DFT results

Q: What does DD-PBE0+SOC give for BaMgPtO3 (No. 12)?
A: The calculated smallest direct gap is 2.965 eV.

Q: What does HSE06 give for Mg2Zn2TeS3 (Cm)?
A: The calculated smallest direct gap is 2.159 eV.

Q: What does rVV10 give for AsCl2Br (P1) (remark: doubtful: it relaxed to a cell whose proportions differ from the given one's by over 8%)?
A: The bulk modulus is 10 GPa.

Task: estimate the PBEsol result for CuAu-I Ga0.5Al0.5As (at 3 GPa).
Answer: lowest optical phonon at the zone centre (negative if imaginary) 75.49 cm⁻¹, mean lattice thermal conductivity at 300 K 37.22 W/(m K), lattice thermal conductivity across the c axis at 300 K 38.89 W/(m K), lattice thermal conductivity along the c axis at 300 K 33.87 W/(m K) and mean lattice thermal conductivity at 300 K with a single isotope of each element 37.70 W/(m K)
Measurements on Ga0.5Al0.5As (alloy, F-43m) at ambient pressure find a thermal conductivity of 11 W/(m K) (alloy).

Q: What does PBEsol give for Si3C (No. 115) (-0.8% biaxial strain in the (001) plane)?
A: The resistivity times mean free path, ρλ (in the basal plane) is 31.05 10⁻¹⁶ Ω m², the energy relative to the unstrained cell is 1.157 meV/atom and the mean in-plane stress, positive in tension is -1.446 GPa.

Task: estimate the HSE06 result for ordered Mg0.75Zn0.25O (No. 166) (-0.5% uniaxial strain along [0001]).
Answer: calculated smallest direct gap 5.265 eV

Task: estimate the LDA result for Ti3SeO5 (P31m) (remark: without LO-TO splitting).
Answer: highest zone-center phonon 637 cm-1

Q: What does HSE06+D3 give for ordered Ga0.5Al0.5Se (No. 187) (on the lattice of GaAlTe2)?
A: The calculated smallest direct gap is 0.994 eV.